Calculations on an In_{Sn} center (next to 4 Hf, 4 Ni and 2 Ti) in orthorhombic ordered Hf0.5Ti0.5NiSn (space group Pmn21) (substituted fraction x = 1/8) with r2SCAN+SOC (remark: doubtful: it includes the strain energy of another functional's geometry) yield a substitution energy of 1.09 eV. With r2SCAN+D3(BJ), we obtain for a S_{C} center in B1 hafnium(IV) carbide (substituted fraction x = 1/27) a substitution energy of -1.01 eV. With PBEsol, we obtain for an Ag_{Sc} center in cubic scandium (space group Fm-3m) (substituted fraction x = 1/27) a substitution energy of -0.12 eV. Calculations on O substituting for N in TaZrCN (space group P4/mmm) (1 in 8) with PBEsol yield a substitution energy of -1.35 eV. With PBE, we obtain for a Te_{Se} center (site 2 of 7) in monoclinic TiPt3SSe7 (space group Pm) (substituted fraction x = 1/14) (remark: doubtful: it includes the strain energy of another functional's geometry) a substitution energy of 0.17 eV. Calculations on a Cd_{Al} center (site 5 of 5) in trigonal ordered W0.5Mo0.5Al5 (space group P312) (substituted fraction x = 1/40) with PBE yield a substitution energy of 1.33 eV. Calculations on a F_{O} center in cubic disilver oxide (substituted fraction x = 1/8) with PBE+D3(BJ) (remark: doubtful: it includes the strain energy of another functional's geometry) yield a substitution energy of -0.16 eV. Calculations on a Ga_{In} center in rhombohedral indium trifluoride (space group R-3c) (substituted fraction x = 1/8) with PBE yield a substitution energy of -0.19 eV.